Relaxed structures from a DFT study of Rh on Zr's site in ZrO2 (P21/c)

They can include metastable forms, forms that only their symmetry keeps from distorting, and reference structures, such as a clean host or a free molecule. Many lattices were held, and may come from another functional. Learned potentials proposed many of the starting structures, and made any amorphous part.

A supercell with the defect (96 O, 1 Rh and 47 Zr atoms, charge +2, net moment 1 μB), relaxed in HSE06:
144
Lattice="-4.2917 -10.4497 -5.2508 4.2917 -10.4497 5.2508 -11.1685 5.2249 5.2802" pbc="T T T"
Zr -3.382 -10.206 -3.717
O -4.945 -9.096 -2.752
O -4.477 -11.8 -2.546
O -4.495 -6.55 -2.487
O -2.584 -4.219 -1.853
O -2.609 -14.777 -1.834
O -7.759 -9.555 -1.841
O -2.615 -9.531 -1.843
Zr -6.056 -10.66 -1.528
Zr -6.087 -5.469 -1.51
Zr -3.804 -13.287 -1.087
Zr -8.974 -8.067 -1.086
Zr -3.813 -8.045 -1.087
O -2.116 -17.37 -0.776
O -7.249 -12.156 -0.794
O -2.097 -12.158 -0.787
O -12.42 -6.928 -0.76
O -7.273 -6.94 -0.764
O -2.115 -6.898 -0.77
O -0.273 -19.691 -0.156
O -5.371 -14.416 -0.113
O -0.215 -14.407 -0.121
O -10.542 -9.178 -0.102
O -5.37 -9.182 -0.122
O -0.23 -9.168 -0.12
O -5.38 -3.961 -0.121
O -10.542 -3.949 -0.104
O -0.245 -3.904 -0.128
O -4.916 -11.719 0.114
O -10.085 -6.495 0.146
O -4.937 -6.494 0.148
O -3.029 -3.467 0.746
O -3.041 -13.964 0.792
O -8.198 -8.756 0.792
O -3.027 -8.732 0.794
O -13.396 -3.489 0.816
O -8.194 -3.527 0.794
Zr -1.357 -18.059 1.111
Zr -6.485 -12.835 1.107
Zr -1.348 -12.833 1.098
Zr -11.643 -7.609 1.13
Zr -6.5 -7.616 1.126
Zr -1.328 -7.607 1.105
Zr -11.652 -2.379 1.122
Zr -6.505 -2.391 1.125
Zr -1.323 -2.426 1.147
Zr -4.251 -15.452 1.536
Zr 0.903 -15.451 1.523
Zr -9.395 -10.23 1.538
Zr -4.241 -10.222 1.528
Zr 0.909 -10.241 1.53
Zr -9.4 -5 1.545
Zr -4.236 -5 1.543
Zr 0.914 -5.008 1.536
Zr -4.253 0.216 1.532
O -2.524 -11.337 1.843
O -2.534 -6.115 1.844
O -2.523 -0.906 1.788
O -2.548 -16.589 1.856
O -7.694 -11.359 1.857
O -12.864 -6.117 1.855
O -7.709 -6.149 1.887
O -7.698 -0.918 1.872
O -5.813 -14.332 2.512
O -0.67 -14.334 2.515
O -10.967 -9.123 2.524
O -5.801 -9.103 2.516
O -0.548 -9.114 2.531
O -10.97 -3.879 2.523
O -5.808 -3.88 2.52
O -0.656 -3.879 2.513
O -5.81 1.336 2.521
O -5.369 -17.016 2.76
O -10.525 -11.851 2.76
O -5.352 -11.788 2.757
O -0.201 -11.8 2.758
O -10.53 -6.57 2.778
O -5.358 -6.552 2.778
O -0.209 -6.566 2.759
O -10.526 -1.335 2.776
O -5.354 -1.339 2.76
O -8.623 -14.752 3.415
O -3.48 -14.771 3.417
O 1.828 -9.577 3.444
O -8.625 -9.531 3.427
O -3.458 -9.531 3.414
O -8.628 -4.304 3.426
O -3.464 -4.306 3.405
O -8.624 0.894 3.441
Zr -6.92 -15.893 3.746
Zr -6.928 -10.677 3.738
Zr -1.781 -10.669 3.742
Zr -1.773 -5.454 3.742
Zr -12.069 -10.675 3.75
Zr -12.081 -5.434 3.752
Zr -6.929 -5.438 3.755
Zr -12.082 -0.208 3.757
Zr -6.915 -0.229 3.755
Zr 0.376 -13.312 4.128
Zr -9.837 -13.303 4.175
Zr -4.68 -13.286 4.161
Zr -9.832 -8.059 4.174
Zr -4.672 -8.057 4.164
Zr 0.496 -8.037 4.187
Zr -9.838 -2.834 4.169
Zr -4.671 -2.827 4.166
Zr -9.8 2.377 4.17
O 2.235 -11.971 4.443
O -8.138 -12.153 4.493
O -2.965 -12.156 4.481
O -2.972 -6.927 4.487
O -8.134 -1.712 4.51
O -8.158 -6.88 4.554
O -6.249 -9.174 5.146
O -1.085 -9.189 5.138
O -6.241 -3.952 5.172
O -11.003 4.042 5.255
O -10.952 -11.737 5.406
O -5.795 -11.719 5.394
O -0.62 -11.735 5.376
O -10.93 -6.481 5.423
O -5.788 -6.508 5.423
O -0.621 -6.519 5.379
O -5.795 -1.273 5.391
O -10.945 -1.247 5.406
O 1.237 -8.733 6.041
O -3.9 -3.516 6.045
O -3.903 -8.755 6.05
O -9.056 -8.735 6.06
O -9.058 -3.553 6.069
O -9.095 1.743 6.068
Zr -7.34 -7.653 6.363
Zr -2.202 -7.626 6.369
Zr -7.375 -2.402 6.369
Zr -5.098 -10.238 6.793
Zr -5.09 -4.998 6.796
O -8.565 -11.336 7.134
O -3.426 -6.152 7.119
O -8.56 -0.905 7.116
O -8.518 -6.153 7.273
O -6.641 -9.085 7.776
O -6.743 -3.982 7.844
O -6.262 -6.512 8.064
Rh -7.752 -5.429 8.954
